Simulation summary

Task: estimate the r2SCAN+rVV10 result for Rb2MnS2 [Ibam].
Answer: rubidium 4p occupation number per atom 6.0, rubidium 4p band centre (filled states only, valence band top at zero) -11.05 eV, manganese 3d occupation number per atom 5.4, manganese 3d band centre (filled states only, valence band top at zero) -2.11 eV, sulfur 3p occupation number per atom 5.2 and sulfur 3p band centre (filled states only, valence band top at zero) -2.00 eV

Task: estimate the r2SCAN+U result for MnMg3O4 [Pm-3m, cubic].
Answer: convex hull distance ΔE_hull 31 meV per atom and ρ 4.05 g/cm3